DFT results

formula  symmetry  functional  average volume per atom [Å³ per atom]
Lu₄SnCN₂  P3m1  r²SCAN  16.8
NiCuAl₂Si₂  R-3m  r²SCAN  14.1
Tl₃SeCl  P3m1  r²SCAN+rVV10  32.3
CuPN₂  R-3m  r²SCAN  8.9
RbBi  P4/mmm  vdW-DF-cx  37.8
ordered AuIn₀.₅Ga₀.₅S₂  P2/m  r²SCAN  22.1
CrB-type ThRu  -  r²SCAN  22.3
CaPb₃Te₄  Pm-3m  r²SCAN  34.4